Simulation summary

When 2H-WSe2 (space group P63/mmc) (+1.8% shear strain between [11-20] and [0001]) is calculated with r2SCAN+D3(BJ), the avg. NN distance rNN is 2.529 angstrom, the shortest bond length from W to its first coordination sphere is 2.529 angstrom and the longest W bond length in the first coordination shell is 2.531 angstrom.